formula; space group; case; functional; mean nearest-neighbour (NN) distance of strontium for a coordination number of 9 [Å]; mean nearest-neighbour (NN) distance of barium for a coordination number of 9 [Å]
ordered Ba0.5Sr0.5C2; #8; superlattice with a 1 + 1 repeat; DFT-HSE06; 2.950; 3.058